1. HfSiO4 (I41/amd), B on Si's site next to P on Si's site, charge +1, spin 1/2, about Cs symmetry, nucleus: O with 1 B at 1.46 Å and 2 Hf at 2.15 to 2.20 Å, 2.5 Å from the atom with the most spin, mean of 2 alike: PBEsol on HSE06 geometries ¹⁷O Fermi contact term -3.37 MHz, electron–nuclear dipolar coupling constant T for ¹⁷O (A∥ = A<sub>iso</sub> + 2T) -16.0 MHz, ¹⁷O quadrupole coupling constant -2.90 MHz, atomic spin population (Voronoi partitioning) 0.103 electrons
2. β-gallium sesquioxide (C2/m, #12), complex formed by a Cl-on-O substitution and a Fe-on-Ga substitution (ClO–FeGa), charge +1, spin 5/2, on the O site with 3 Ga at a mean 1.91 Å and the Ga site with 6 O at a mean 2.00 Å, about C1 symmetry, nucleus: O with 3 Ga at 1.87 to 2.13 Å and 1 Fe at 1.94 Å, 1.94 Å from the atom with the most spin: DD-PBE0 on HSE06 geometries ¹⁷O Fermi contact term -11.5 MHz, electron–nuclear dipolar coupling constant T for ¹⁷O (A∥ = A<sub>iso</sub> + 2T) -3.19 MHz, ¹⁷O quadrupole coupling constant -2.34 MHz, atomic spin population (Voronoi partitioning) 0.133 electrons
3. hafnium zirconate (HfZrO<sub>4</sub>) (Pc, #7), complex formed by an Al-on-Zr substitution and a N-on-O substitution (AlZr–NO), polar orthorhombic phase, Hf and Zr in alternate (001) planes, charge -1, spin 1/2, on the O site with 1 Hf and 2 Zr at a mean 2.11 Å, about C1 symmetry, nucleus: O with 1 Al at 2.01 Å, 1 Zr at 2.01 Å and 1 Hf at 2.12 Å, 2.64 Å from the atom with the most spin: DD-PBE0 on HSE06 geometries ¹⁷O Fermi contact term -7.34 MHz, electron–nuclear dipolar coupling constant T for ¹⁷O (A∥ = A<sub>iso</sub> + 2T) -4.13 MHz, ¹⁷O quadrupole coupling constant -1.58 MHz, atomic spin population (Voronoi partitioning) 0.023 electrons
4. monoclinic ZrO2 (P21/c), N on O's site next to Y on Zr's site, charge -1, spin 1/2, on the O site with 4 Zr at a mean 2.21 Å, about C1 symmetry, nucleus: O with 4 Zr at 2.14 to 2.34 Å, 2.62 Å from the atom with the most spin: r²SCAN on HSE06 geometries (remark: this charge is never the stable one; in a test radical the isotropic part was over 25% off the all-electron value) ¹⁷O Fermi contact term -14.4 MHz, electron–nuclear dipolar coupling constant T for ¹⁷O (A∥ = A<sub>iso</sub> + 2T) -6.03 MHz
5. sapphire (aluminum(III) oxide), Ir-on-Al substitution (IrAl), charge -2, spin 1, about C3 symmetry, nucleus: O with 3 Al at 1.78 to 1.91 Å and 1 Ir at 2.32 Å, 2.32 Å from the atom with the most spin, mean of 3 alike: r²SCAN on HSE06 geometries (remark: this charge is never the stable one; in a test radical the isotropic part was over 25% off the all-electron value) ¹⁷O Fermi contact term -42.3 MHz, electron–nuclear dipolar coupling constant T for ¹⁷O (A∥ = A<sub>iso</sub> + 2T) -6.29 MHz
6. monoclinic hafnium(IV) oxide, complex formed by an Y-on-Hf substitution and a Zr-on-Hf substitution (YHf–ZrHf), charge +1, spin 1, about C1 symmetry, nucleus: O with 3 Hf at 2.06 to 2.16 Å, 2.6 Å from the atom with the most spin: DFT-HSE06 ¹⁷O Fermi contact term -8.06 MHz, electron–nuclear dipolar coupling constant T for ¹⁷O (A∥ = A<sub>iso</sub> + 2T) -7.78 MHz, ¹⁷O quadrupole coupling constant -1.32 MHz, electric field gradient asymmetry parameter 0.75, atomic spin population (Voronoi partitioning) 0.090 electrons, s contribution to the site's PAW-sphere spin magnetisation 0.003 electrons
7. zircon-type ZrSiO<sub>4</sub>, complex formed by a F-on-O substitution and an O vacancy (FO–VO), charge 0, spin 1/2, about Cs symmetry, nucleus: O with 1 Si at 1.68 Å and 2 Zr at 2.13 to 2.27 Å, 1.68 Å from the atom with the most spin, mean of 2 alike: DD-PBE0 on HSE06 geometries (remark: this charge is never the stable one) ¹⁷O Fermi contact term -2.33 MHz, electron–nuclear dipolar coupling constant T for ¹⁷O (A∥ = A<sub>iso</sub> + 2T) -2.80 MHz, ¹⁷O quadrupole coupling constant -3.19 MHz, atomic spin population (Voronoi partitioning) 0.018 electrons
8. rutile (titanium(IV) oxide), Os-on-Ti substitution (OsTi), charge +3, spin 1/2, about D2h symmetry, nucleus: O with 3 Ti at 1.91 to 1.97 Å, 5.45 Å from the atom with the most spin, mean of 4 alike: PBEsol on HSE06 geometries ¹⁷O Fermi contact term -2.76 MHz, electron–nuclear dipolar coupling constant T for ¹⁷O (A∥ = A<sub>iso</sub> + 2T) -0.13 MHz, ¹⁷O quadrupole coupling constant 0.98 MHz, atomic spin population (Voronoi partitioning) 0.001 electrons